Simulation summary

formula; symmetry; system; theory; remark; result
SrZrO3; Pnma; Zr on Sr's site; r2SCAN with HSE06 band edges; further charges may be stable; full width at half maximum of the emission band at 300 K for hole capture at charge +1 0.65 eV
perovskite potassium magnesium fluoride; -; Al incorporated on the Mg sublattice, at the defect's most favorable μ limit; r2SCAN with HSE06 band edges; further charges may be stable; defect formation energy with E_F halfway between the VBM and CBM -1.50 eV
silver cadmium phosphide Ag2Cd3P10; R3m, #160; Ag vacancy, Wyck. 3a, frac. coords. 0 0 0; r2SCAN with HSE06 band edges; further charges may be stable; "(+1/−1) charge transition level above the VBM 0.36 eV; (+1/−1) charge transition level below the CBM 1.16 eV"
CuAu-I ordered InGaAs2; -; pair made of Be incorporated on the Ga sublattice and the H interstitial, long-range-ordered alloy; HSE; -; pairing energy (Be(Ga) (q = -1) + H(i) (q = +1) → (Be(Ga)–H(i)) (q = 0), energy released on pairing) 0.64 eV
Ruddlesden-Popper Sr3Fe2O6(101) surface; I4/mmm, #139; FeO-terminated, with O beneath; r2SCAN+U; -; "outward shift δz of outer Fe atoms with respect to mid-slab -0.14 angstrom; outward shift δz of outer O atoms with respect to mid-slab 0.09 angstrom"
dysprosium aluminum chloride DyAl3Cl12; P3_112, #151; O incorporated on the Cl sublattice, Wyckoff 6c, x = 0.28, y = 0.13, z = 0.38, in the chemical potential limit that most favors the defect; r2SCAN+rVV10 with HSE06 band edges; -; defect formation energy with E_F halfway between the VBM and CBM 1.27 eV
2H-MoS2; P63/mmc; Cl on S's site next to Ti on Mo's site; HSE; shallow levels aren't counted; "highest stable charge state q_max 0 e; lowest charge at which the defect is stable -1 e"
CaIn2HfO6; R3; (01-12) surface, ending in 2 O over CaHf and, on the other side, ending in O over O and 2 In; r²SCAN; -; "mean surface excess energy per unit area 1.26 J/m2; position of filled surface states above the valence band edge 0.45 eV; unoccupied surface-state position below the conduction band edge 0.29 eV; average of the principal surface stresses (mean of both faces, tension positive) 0.5 N/m"
tin molybdenum fluoride SnMoF5; C2/c, #15; (010) facet, Sn-terminated, with 2 F, F, 2 F and 2 Mo beneath; r2SCAN+U; -; outward shift δz of outer Sn atoms with respect to mid-slab -0.60 angstrom
rubidium yttrium scandium telluride Rb2YScTe4; P2/m, #10; Y on the Rb site, site multiplicity 1, Wyckoff letter e, coordinates 0.5 0.5 0; r2SCAN+rVV10 with HSE06 band edges; -; "(+2/+1) charge transition level above the VBM 1.14 eV; (+2/+1) charge transition level below the CBM 0.62 eV; (+1/0) charge transition level above the VBM 1.73 eV; (+1/0) charge transition level below the CBM 0.03 eV"
benitoite-type BaSnSi3O9; -; Sn on the Si site; r2SCAN with HSE06 band edges; -; "(+1/0) charge transition level above the VBM 0.91 eV; (+1/0) charge transition level below the CBM 4.89 eV; (0/−1) charge transition level above the VBM 4.93 eV; (0/−1) charge transition level below the CBM 0.87 eV; (−1/−2) charge transition level above the VBM 5.04 eV; (−1/−2) charge transition level below the CBM 0.75 eV"
Y3Au3Sb4; I-43d; Zr on Y's site; HSE; further charges may be stable; "(+1/0) charge transition level above the VBM 0.97 eV; (+1/0) charge transition level below the CBM 0.00 eV"